Pd$_3$Mn in P6$_3$/mmc by hybrid DFT (HSE06) -> net magnetic moment μ 1.24 Bohr magnetons per atom